{"compound": "AcSBr", "space_group": "P4/nmm", "system": "+2.4% uniaxial strain along [001], other dimensions held", "method": "HSE06", "calculated electronic band gap [eV]": 4.2}